First-principles data

According to r2SCAN, Tl₂Ra₂O₅ (Cc) has a density of 9.03 g/cm³, an energy above competing phases of -30 meV/atom and a cohesive energy of 4.06 eV/atom. According to PBE, Rb2NaAlAs2 (Ibam) has a formation energy of -0.6 eV per atom. According to r2SCAN, LiCrVO₃ (Imm2) has a volume of 9 Å³ per atom. According to r2SCAN, TiTaSi4 (P6222) has a net magnetic moment of 0.0 μB per atom. At the r2SCAN level, Sr2NiN2 (I4/mmm) shows a largest atomic moment of 1.06 μB and a magnetisation of 0.00 T. According to r2SCAN, TaBe2 (P63/mmc) has a largest atomic moment of 0.08 μB, a magnetisation of 0.04 T, a size of the spin polarisation at Fermi level of 47 % and a lead of parallel spins over the best other order of 1 meV per magnetic atom. According to PBE, LaHfNbO6 (P312) has a formation energy of -3.2 eV per atom. At the r2SCAN level, U2O5 (R3m) shows a formation energy of -3.3 eV per atom.